According to DFT (PBEsol), Pb3STe2 (I4/mmm) has a lattice parameter a of 4.451 Å, a c-axis length of 18.76 Å, a density ρ of 8.123 g cm⁻³, an average nearest-neighbour interatomic distance of 3.036 Å and a separation of the closest pair of atoms of 2.917 Å.
At the DFT (PBE) level, an Au atom occupying a Sn lattice site in Pb<sub>2</sub>SnSe<sub>3</sub> (P-3m1, #164) (1 of 4 replaced) shows a lattice parameter a of 4.304 Å, a c-axis length of 10.65 Å, an average distance from the impurity site to the 6 nearest atoms of 2.921 Å and a lattice volume change on a per-atom basis of -2.986 %.
According to DFT (PBEsol), HfTiSi<sub>4</sub> (F222, #22) has a lattice parameter a of 4.888 Å, a cell parameter along the b axis of 8.360 Å and a c-axis length of 8.710 Å.
At the DFT-LDA level, HfTiN<sub>2</sub> (C2/m, #12) shows a lattice parameter a of 10.15 Å, a cell parameter along the b axis of 3.069 Å, a c-axis length of 5.327 Å, a density ρ of 10.33 g cm⁻³, an average nearest-neighbour interatomic distance of 2.126 Å and a conventional-cell β of 99.91 °.
According to PBE+D3(BJ), PtAsBr (P3m1, #156) has a lattice parameter a of 3.627 Å, a c-axis length of 5.781 Å, a density ρ of 8.822 g cm⁻³, an average nearest-neighbour interatomic distance of 2.556 Å and an average layer spacing d<sub>avg</sub> of 5.781 Å.
According to PBE+D3(BJ), InGaSe<sub>2</sub> (P3m1, #156) has a lattice parameter a of 3.896 Å and a c-axis length of 32.82 Å.
At the DFT (PBEsol) level, Mg substituting for Mn in RbMnSb (P4/nmm) (under -1.5% of biaxial strain in the (001) plane (on the ordered crystal's own axes), 1 in 8) shows a lattice parameter a of 4.497 Å, a c-axis length of 8.767 Å, an average distance from the impurity site to the 4 nearest atoms of 2.823 Å and a lattice volume change on a per-atom basis of 0.520 %.
At the DFT (PBEsol) level, Te substituting for I in Cu4ICl3 (R3m) (under -1% of biaxial strain in the (111) plane (on the ordered crystal's own axes), 1 in 4) shows a lattice parameter a of 7.671 Å, a c-axis length of 9.534 Å, an average distance from the impurity site to the 4 nearest atoms of 2.443 Å and a lattice volume change on a per-atom basis of 0.085 %.
At the rev-vdW-DF2 level, a Co atom occupying a vanadium lattice site in VOCl (vanadium(III) oxychloride) (Pmmn, #59) (12.5% Co-doped) shows a lattice parameter a of 3.317 Å, a cell parameter along the b axis of 3.760 Å, a c-axis length of 7.728 Å, an average distance from the impurity site to the 6 nearest atoms of 2.230 Å and a lattice volume change on a per-atom basis of -0.761 %.
At the DFT (PBE) level, Zn at the Ga position in InGaAl2O6 (R3) (1 in 4) shows a lattice parameter a of 5.096 Å, a c-axis length of 13.59 Å, an average distance from the impurity site to the 6 nearest atoms of 2.120 Å and a lattice volume change on a per-atom basis of 0.621 %.
According to DFT (PBEsol), CoNiAl<sub>2</sub> (Pmma, #51) has a lattice parameter a of 4.046 Å, a cell parameter along the b axis of 2.806 Å and a c-axis length of 8.109 Å.
At the DFT (PBEsol) level, an O atom occupying a N lattice site (site 1 of 2) in Hf<sub>5</sub>CN<sub>4</sub> (R-3m, #166) (25% O-doped) shows a lattice parameter a of 3.203 Å, a c-axis length of 38.92 Å, an average distance from the impurity site to the 6 nearest atoms of 2.312 Å and a lattice volume change on a per-atom basis of 0.169 %.
At the PBE+D3(BJ) level, WMo<sub>3</sub>S<sub>8</sub> (P1, #1) shows a lattice parameter a of 3.155 Å, a cell parameter along the b axis of 5.464 Å and a c-axis length of 12.15 Å.
According to DFT (PBE), a Ge atom occupying an As lattice site in TaNbAsP (Imm2, #44) (1 of 9 replaced) has a lattice parameter a of 3.377 Å, a cell parameter along the b axis of 3.438 Å, a c-axis length of 11.57 Å, an average distance from the impurity site to the 6 nearest atoms of 2.626 Å and a lattice volume change on a per-atom basis of 0.054 %.
At the DFT (PBE) level, a Br atom occupying a Se lattice site in Cd<sub>2</sub>SSe (P-4m2, #115) (1 of 8 replaced) shows a lattice parameter a of 4.300 Å, a c-axis length of 6.106 Å, an average distance from the impurity site to the 4 nearest atoms of 2.927 Å and a lattice volume change on a per-atom basis of 2.034 %.
According to PBE+D3(BJ), GaSbTe3 (R3m) has a lattice parameter a of 4.115 Å and a c-axis length of 29.02 Å.